DFT results

r²SCAN predicts that interstitial C in RuSi (Pm-3m) (most stable site, C next to 2 Si and 4 Ru) has a lowest of the three local vibrational mode energies of C (host atoms fixed) of 73 meV, a ħω_2 of C in the frozen host (ω_1 ≤ ω_2 ≤ ω_3) of 73 meV and a ħω_max of the three C modes (fixed host) of 112 meV.
r²SCAN gives C trapped at a vacancy of Al in CoAl (Pm-3m) (C next to 4 Co and 1 Al) (remark: run without spin, though r2SCAN would give the crystal moments) a lowest of the three local vibrational mode energies of C (host atoms fixed) of 61 meV, a ħω_2 of C in the frozen host (ω_1 ≤ ω_2 ≤ ω_3) of 69 meV and a ħω_max of the three C modes (fixed host) of 69 meV.
r²SCAN predicts that C_i migration in Ni3Si (Pm-3m) (rate-limiting transition state for 3D diffusion, C adjacent to 4 Ni) has an energy ħω of the lower of the two C modes transverse to the diffusion path (frozen lattice) of 45 meV and a higher C vibrational frequency ħω normal to the jump path in a rigid host lattice of 120 meV.
r²SCAN predicts that C_i migration in OsAl (Pm-3m) (rate-limiting transition state for 3D diffusion, C with 2 Os and 2 Al neighbors) has an energy ħω of the lower of the two C modes transverse to the diffusion path (frozen lattice) of 70 meV and a higher C vibrational frequency ħω normal to the jump path in a rigid host lattice of 120 meV.
r²SCAN predicts that C_i in NiAl (Pm-3m) (most stable position, C coordination: 2 Ni + 4 Al) has a lowest of the three local vibrational mode energies of C (host atoms fixed) of 65 meV, a ħω_2 of C in the frozen host (ω_1 ≤ ω_2 ≤ ω_3) of 65 meV and a ħω_max of the three C modes (fixed host) of 107 meV.
r²SCAN predicts that one C atom captured by the Al monovacancy in PtAl2 (Fm-3m) (C environment: 4 Al + 1 Pt, off-lattice host Pt) has a lowest of the three local vibrational mode energies of C (host atoms fixed) of 49 meV, a ħω_2 of C in the frozen host (ω_1 ≤ ω_2 ≤ ω_3) of 60 meV and a ħω_max of the three C modes (fixed host) of 69 meV.
r²SCAN predicts that C_i in Ti2N (P42/mnm) (most stable site, C takes a site of N and pushes that atom out, C next to 6 Ti, host N displaced off the lattice sites) has a lowest of the three local vibrational mode energies of C (host atoms fixed) of 68 meV, a ħω_2 of C in the frozen host (ω_1 ≤ ω_2 ≤ ω_3) of 77 meV and a ħω_max of the three C modes (fixed host) of 82 meV.
r²SCAN gives one C atom captured by the Co monovacancy in CoSi (P213) (C with 2 Co and 4 Si neighbors) a lowest of the three local vibrational mode energies of C (host atoms fixed) of 48 meV, a ħω_2 of C in the frozen host (ω_1 ≤ ω_2 ≤ ω_3) of 69 meV and a ħω_max of the three C modes (fixed host) of 75 meV.
r²SCAN gives one C atom captured by the Ni monovacancy in Ni3Al (Pm-3m) (C coordinated by 5 Ni) (remark: run without spin, though r2SCAN would give the crystal moments) a lowest of the three local vibrational mode energies of C (host atoms fixed) of 55 meV, a ħω_2 of C in the frozen host (ω_1 ≤ ω_2 ≤ ω_3) of 91 meV and a ħω_max of the three C modes (fixed host) of 91 meV.
r²SCAN gives one C atom captured by the Ta monovacancy in TaN (P-6m2) (C with 1 N in its coordination shell, host N pushed out of the lattice sites) a lowest of the three local vibrational mode energies of C (host atoms fixed) of 69 meV, a ħω_2 of C in the frozen host (ω_1 ≤ ω_2 ≤ ω_3) of 83 meV and a ħω_max of the three C modes (fixed host) of 123 meV.
r²SCAN predicts that one C atom captured by the Al monovacancy in Al3Sc (Pm-3m) (C with 3 Al and 2 Sc neighbors) has a lowest of the three local vibrational mode energies of C (host atoms fixed) of 58 meV, a ħω_2 of C in the frozen host (ω_1 ≤ ω_2 ≤ ω_3) of 75 meV and a ħω_max of the three C modes (fixed host) of 85 meV.
r²SCAN predicts that C_i in Ru (P63/mmc) (C at its preferred site, with 6 Ru in its coordination shell) has a lowest of the three local vibrational mode energies of C (host atoms fixed) of 69 meV, a ħω_2 of C in the frozen host (ω_1 ≤ ω_2 ≤ ω_3) of 80 meV and a ħω_max of the three C modes (fixed host) of 80 meV.
r²SCAN predicts that C_i migration in AuAl2 (Fm-3m) (rate-limiting transition state for 3D diffusion, C with 2 Al and 1 Au neighbors) has an energy ħω of the lower of the two C modes transverse to the diffusion path (frozen lattice) of 42 meV and a higher C vibrational frequency ħω normal to the jump path in a rigid host lattice of 90 meV.
r²SCAN gives C_i in ZrN (Fm-3m) (most stable site, C takes a site of N and pushes that atom out, C next to 1 N, host N displaced off the lattice sites) a lowest of the three local vibrational mode energies of C (host atoms fixed) of 62 meV, a ħω_2 of C in the frozen host (ω_1 ≤ ω_2 ≤ ω_3) of 62 meV and a ħω_max of the three C modes (fixed host) of 99 meV.
r²SCAN predicts that C_i in Rh (Fm-3m) (C at its preferred site, with 6 Rh in its coordination shell) has a lowest of the three local vibrational mode energies of C (host atoms fixed) of 70 meV, a ħω_2 of C in the frozen host (ω_1 ≤ ω_2 ≤ ω_3) of 70 meV and a ħω_max of the three C modes (fixed host) of 70 meV.